formula & symmetry & system & method & remark & result \\
\hline
wurtzite GaN & P63mc & Re on Ga's site, charge +2, 2 unpaired electrons, no free-carrier scattering, 1e20 defects/cm³, averaged over directions & PBEsol (partly with r2SCAN force constants) + T-matrix and Boltzmann transport & the same calculation in r2SCAN missed its lab check on dopants that give free carriers; the defect's scattering is probably a little low; leaves out scattering by the defect's spin or reorientation; from a small supercell, whose images affect the defect strongly & reduction of the lattice thermal conductivity at 300 K 63 %; added thermal resistivity at 300 K 7.6 m K/kW \\
the reaction Zr(CH3)2Cp2* → Zr(CH2)(CH3)Cp2* + H* on Al-terminated D023-ZrAl3(110) & - & - & RPBE//rev-vdW-DF2 & the barrier may be too low, as DFT didn't follow the whole path; the reactant is unbound in this method, so this means little & activation barrier from the adsorbed reactant 1.12 eV \\